1. α-cristobalite SiO$_{2}$(101) surface with 4.9 single silanol groups per nm², band of the Si-O stretch of OH bonded to Si (mixed with the bend of OH bonded to Si; motion of the slab's own bonds; the higher in wavenumber of 2 such; 5 modes per cell) at the reacting site before the step B-O-H* + HfCl4 → B-O-HfCl3* + HCl (earlier: BCl3 binds at O-H and loses Cl as HCl, then H2O replaces the grafted group's Cl with OH, releasing HCl (twice)), 1.6 nm² surface cell: rev-vdW-DF2 (remark: not checked against measurements) IR intensity per cell with the field normal to the surface 350 km/mol
2. silicon (001) (clean, 2x1 reconstruction), band of the rock of CH3 bonded to Ge (mixed with the scissor of GeH2 bonded to C and Si; the lower in wavenumber of 2 such; one mode per cell) at the reacting site after the step GeH3CH3(g) → GeH2CH3* + H* (at the two atoms of one dimer (bare Si and bare Si)), 2.4 nm² surface cell: DFT-PBEsol (remark: not checked against measurements; the product may have lower forms) IR intensity per cell with the field normal to the surface 56 km/mol
3. β-Si$_{3}$N$_{4}$(0001) with surface densities of 6.0 nm⁻² for NH$_{2}$ and 6.0 nm⁻² for NH, band of the symmetric N-H stretch of weakly hydrogen-bonded NH2 bonded to Si (2 modes per cell) at the reacting site after the step N-H* + HfI4 → N-HfI3* + HI, 1.5 nm² surface cell: DFT-PBEsol (remark: not checked against measurements; the product may have lower forms) IR intensity per cell with the field normal to the surface 49 km/mol
4. clean Ru(0001) surface, band of the symmetric C-H stretch of CH3 bonded to three Ru (one mode per cell) at the reacting site after the step SiMe3* → SiMe2* + Me* (earlier: SiMe3(NMe2) dissociates at its bond to NMe2), 1.0 nm² surface cell: DFT-PBEsol (remark: not checked against measurements; the product may have lower forms) IR intensity per cell with the field normal to the surface 0.1 km/mol